DFT results

Compound; Case; Theory; Site spin magnetisation (Voronoi-cell integration) [electrons]
4H-silicon carbide; Hg at the Si position, 4H polytype, charge +1, spin 3/2, on the hexagonal site of Si, about C3v symmetry, nucleus: Hg with 4 C at 2.18 to 2.19 Å, part of the defect, 2.18 Å from the atom with the most spin; DD-PBE0 on HSE06 geometries; 0.300